First-principles data

PBEsol run on trigonal Nb₂N₃ (P-3m1) finished: density of states N(E) averaged over approximately EF ± 0.2 eV = 0.359 states/eV per atom
PBEsol run on rutile VO2 (P42/mnm), (100) surface, 11.3 Å film finished: density of states N(E) averaged over approximately EF ± 0.2 eV = 0.472 states/eV per atom, spin polarisation near the Fermi level = 79.61 %
PBE run on tetragonal ordered Ta₀.₅Nb₀.₅C(110) surface (P4/mmm), 8.9 Å thick film finished: density of states N(E) averaged over approximately EF ± 0.2 eV = 0.385 states/eV per atom
PBEsol run on tetragonal MgCuAs(001) surface (P4/nmm), 18.7 Å thick film finished: density of states N(E) averaged over approximately EF ± 0.2 eV = 0.081 states/eV per atom
LDA run on orthorhombic BiVN₂F₂(010) surface (Cmmm), 11.3 Å thick film finished: density of states N(E) averaged over approximately EF ± 0.2 eV = 0.603 states/eV per atom, spin polarisation near the Fermi level = 56.25 %, largest single-site spin moment (m_max) = 0.952 μ_B
PBE run on PtTe2 (P-3m1), (10-10) surface, 7.0 Å film finished: density of states N(E) averaged over approximately EF ± 0.2 eV = 0.176 states/eV per atom
vdW-DF2 run on TiIrO4 (I-4m2), (100) surface, 7.7 Å film finished: density of states N(E) averaged over approximately EF ± 0.2 eV = 0.387 states/eV per atom
PBE+D3(BJ) run on tetragonal Sb₂POCl(100) surface (P4/nmm), 5.8 Å thick film finished: density of states N(E) averaged over approximately EF ± 0.2 eV = 0.184 states/eV per atom
PBEsol run on TaNiB2, (001) film, about 8 Å thick, with Pd for the outermost Ni finished: density of states N(E) averaged over approximately EF ± 0.2 eV = 0.517 states/eV per atom
PBEsol run on tetragonal WAs(110) surface (I4₁md), 5.9 Å thick film finished: density of states N(E) averaged over approximately EF ± 0.2 eV = 0.619 states/eV per atom
LDA run on α-titanium trichloride finished: density of states N(E) averaged over approximately EF ± 0.2 eV = 0.674 states/eV per atom, spin polarisation near the Fermi level = 94.52 %, largest single-site spin moment (m_max) = 0.782 μ_B
LDA run on MnFeTe2 (P-3m1), (10-10) surface, 10.8 Å film finished: density of states N(E) averaged over approximately EF ± 0.2 eV = 1.014 states/eV per atom, spin polarisation near the Fermi level = -30.08 %, largest single-site spin moment (m_max) = 3.835 μ_B
PBE run on cubic tungsten (W) (Im-3m), (111) face, 6.4 Å thick film finished: density of states N(E) averaged over approximately EF ± 0.2 eV = 0.932 states/eV per atom
PBE+D3(BJ) run on 3R-tantalum disulfide, 2D form, 4L finished: density of states N(E) averaged over approximately EF ± 0.2 eV = 0.734 states/eV per atom
PBEsol run on orthorhombic WTaSi₄(100) surface (Cmmm), 9.2 Å thick film finished: density of states N(E) averaged over approximately EF ± 0.2 eV = 0.540 states/eV per atom
PBEsol run on YCu, film, in (110) orientation,, thickness ~7 Å, Zr replacing the outermost Y atoms finished: density of states N(E) averaged over approximately EF ± 0.2 eV = 1.465 states/eV per atom, largest single-site spin moment (m_max) = 0.000 μ_B
PBE run on orthorhombic ordered NiGe₀.₅Si₀.₅ (Pmn2₁) finished: density of states N(E) averaged over approximately EF ± 0.2 eV = 0.316 states/eV per atom
PBE run on cubic ordered Cs₀.₅Rb₀.₅(110) surface (Pm-3m), 16.3 Å thick film finished: density of states N(E) averaged over approximately EF ± 0.2 eV = 1.007 states/eV per atom
PBEsol run on TaMoN₂, film, in (10-10) orientation,, with a thickness of about 8 Å finished: density of states N(E) averaged over approximately EF ± 0.2 eV = 0.463 states/eV per atom
PBE run on tungsten disilicide (WSi₂), film, in (101) orientation,, thickness ~9 Å, Ge replacing the outermost Si atoms finished: density of states N(E) averaged over approximately EF ± 0.2 eV = 0.434 states/eV per atom
PBE run on hexagonal AgAl₃ (P-6m2) finished: density of states N(E) averaged over approximately EF ± 0.2 eV = 0.371 states/eV per atom
rev-vdW-DF2 run on WC-type niobium nitride(11-20) surface, 4.4 Å thick film finished: density of states N(E) averaged over approximately EF ± 0.2 eV = 0.935 states/eV per atom
PW91 run on tetragonal TaNiAl₂(100) surface (I-4m2), 7.6 Å thick film finished: density of states N(E) averaged over approximately EF ± 0.2 eV = 0.829 states/eV per atom
PBEsol run on orthorhombic aluminum antimonide (AlSb) (Cmcm), (110) face, 8.4 Å thick film finished: density of states N(E) averaged over approximately EF ± 0.2 eV = 0.378 states/eV per atom